DFT results

In the lab, GeS2 (amorphous) shows an optical gap of 3.2 eV (298 K, approximate). According to DFT-HSE06, germanium disulfide (space group I-42d, no. 122) has a calculated largest E$_{g}$ near the Fermi energy of 3.726 eV and a calculated HOMO-LUMO energy gap ΔE$_{HL}$ of 3.726 eV.
At the DFT-PBEsol level, a (100)-oriented surface of Mg$_{5}$Zn$_{4}$ (space group I4/mmm, no. 139) (film 13.1 angstroms in thickness) shows a surface energy of 0.8 J/m^2.